First-principles data

PBEsol+D3(BJ) gives ordered ZnSn0.5Ge0.5O3 (R3) (+3% uniaxial strain along [0001], other dimensions held) an electron effective mass of 0.19 m_0.

TPSS predicts that ordered Fe2As0.5P0.5 (P4mm) (-1.2% biaxial strain in the (001) plane) has a calculated band gap of 0.0 eV.

GGA-PBEsol predicts that ScGaGeSiO7 (P1) (-3% biaxial strain in the (001) plane, other dimensions held) has an electron effective mass of 0.46 m_0.

PBE+D3(BJ) gives a sheet of Sb2Se2Te (-0.8% biaxial strain in its plane) an electron effective mass of 0.12 m_0.

PBE0@PBE gives a sheet of InTe (on the lattice of InSe) a calculated band gap of 2.9 eV.

PET-OMat-S+D3(BJ) (machine-learned potential) gives ZnTiWO6 (Cm) (remark: without LO-TO splitting) a highest optical phonon frequency at Γ of 873 1/cm.

GGA-PBE gives TaIr3O8 (Cmmm) a volume of 11 Å3/atom.

PET-OMat-S (machine-learned potential) predicts that K2Hg3Ge2Te8 (C2) has a B_0 of 12 GPa.

PET-OMat-S (machine-learned potential) gives ordered Y3Sc0.5Ga0.5N4 (C2/m) a softest optical mode frequency at q = 0 (negative if unstable) of -67.67 1/cm.

GGA-PBE predicts that SrPbSn2O6 (I-42m) (remark: doubtful: it includes the strain energy of another functional's geometry) has a formation energy per atom of -1.6 eV/atom.

PW91 gives MnAu (Pm-3m) (on the lattice of MnPd) a magnetic moment per atom of 0.0 Bohr magnetons per atom.

GGA-PBE gives ordered CdSe0.25Te0.75 (R3m) (at 6 GPa) a volume of 31 Å3/atom.

GGA-PBE predicts that B2 MgY (Pm-3m) (remark: doubtful) has a ⟨v_F⟩ of 2.962 10⁵ m/s.

CHGNet 0.3.0 (machine-learned potential) gives ordered Sn0.25Ge0.25Si0.5O2 (Immm) (+1% uniaxial strain along [100]) a volume of 10 Å3/atom.

SCAN predicts that GaYBi2 (P3m1) (remark: doubtful) has a near-Fermi-level density of states (DOS, window half-width ≈ 0.2 eV) of 0.067 states/eV per atom.

GGA-PBE predicts that ordered Zr0.5Ti0.5N (P4/mmm) (+1.5% uniaxial strain along [001]) has a mean lateral strain ε_lat of -0.271 %.

r²SCAN predicts that In2S3 (R-3c) (+2.4% biaxial strain in the (0001) plane, other dimensions held) has a calculated minimum direct energy gap of 0.653 eV. As measured, unstrained In2S3 (β, I41/amd) has a smallest direct gap of 2.03 eV (300 K, optical).

LDA gives YScP2 (P4/mmm) a near-Fermi-level density of states (DOS, window half-width ≈ 0.2 eV) of 0.117 states/eV per atom, an arithmetic mean of the Voigt and Reuss shear moduli of 67.44 GPa, an E_Hill of 166.1 GPa, an elastic tensor component C11 of 188.4 GPa, an elastic tensor component C12 of 89.33 GPa and an elastic tensor component C13 of 31.21 GPa.

GGA-PBE predicts that W2MoS5Se (Cm) (+2% uniaxial strain along [010], other dimensions held) has a calculated band gap of 0.9 eV.

GGA-PBE gives Cr5B2Si (I4/mcm) a magnetic moment per atom of 0.0 Bohr magnetons per atom.

GGA-PBE gives sellaite (MgF2) (+0.8% uniaxial strain along [110]) an electron effective mass of 0.53 m_0.

SevenNet-0+D3(BJ) (machine-learned potential) gives ordered Na0.25Li0.75H (Pmmm) a volume of 9 Å3/atom.

AM05 gives WMo (Cmmm) (-1.6% uniaxial strain along [001]) a volume of 15 Å3/atom.

HSE06@PBE gives HfSnS2Se2 (P3m1) (+3% biaxial strain in the (0001) plane) a calculated minimum direct energy gap of 2.044 eV.

PBE+U predicts that SnB2CrO6 (P-1) has a volume of 10 Å3/atom.

r²SCAN gives ordered Ge0.25Si0.75O2 (P3) (at 3 GPa) a volume strain ε_V of -6.776 %.

GGA-PBEsol predicts that spinel ZnCo2S4 (+1.2% biaxial strain in the (110) plane) has a volume of 15 Å3/atom.

PET-OMat-S (machine-learned potential) gives ZrTi2Nb2N5 (R3m) (remark: without LO-TO splitting) a highest optical phonon frequency at Γ of 548 1/cm.

GGA-PBE gives ordered MnCo2In0.5Al0.5 (R-3m) a near-Fermi-level density of states (DOS, window half-width ≈ 0.2 eV) of 0.679 states/eV per atom, a spin polarisation near the Fermi level of 52.93 % and a largest atomic spin magnetic moment of 2.803 μ_B.

GGA-PBE gives Li2SrTa2S7 (I4/mmm) a softest optical mode frequency at q = 0 (negative if unstable) of -116.8 1/cm.

PBE+D3(BJ) gives ordered Mg0.5Cd0.5Te (R3m) a direction-averaged hole mass m_h (harmonic mean) of 0.366 m_0.

GGA-PBE predicts that a 2D form of SnGePCl (+2.25% biaxial strain in its plane) has an E_vac − E_CBM of 4.4 eV.